Simulation summary

rhombohedral As3Ni4Tl2 (R3m) | r²SCAN | total magnetic moment per atom: 0.00 μ_B/atom
tetragonal BiBrCdO2 (I4mm) | HSE06+D3 | total magnetic moment per atom: 0.00 μ_B/atom
InNbO4 (P2/c) | r2SCAN+rVV10 | total magnetic moment per atom: 0.00 μ_B/atom
rhombohedral CsGePt2 (R-3m) | GGA-PBE | total magnetic moment per atom: 0.00 μ_B/atom
tetragonal Li3Mg2SbTe2 (I-4m2) | r²SCAN | total magnetic moment per atom: 0.00 μ_B/atom
orthorhombic AlLi3MgTe4 (Pnma) | r²SCAN | total magnetic moment per atom: 0.00 μ_B/atom
cubic Ba2S3Tl2 (I213) | r²SCAN | total magnetic moment per atom: 0.00 μ_B/atom
cubic InPb3 (Pm-3m) | r2SCAN+rVV10 | total magnetic moment per atom: 0.00 μ_B/atom
monoclinic NbO4Sc (C2/m) | r²SCAN | total magnetic moment per atom: 0.00 μ_B/atom
tetragonal CdGa2S4 (P-42m) | HSE06+D3 | total magnetic moment per atom: 0.00 μ_B/atom
CaPb2I6 (I-4m2) | rev-vdW-DF2 | total magnetic moment per atom: 0.00 μ_B/atom
cubic Co2S (Fm-3m) | GGA-PBE | total magnetic moment per atom: 0.09 μ_B/atom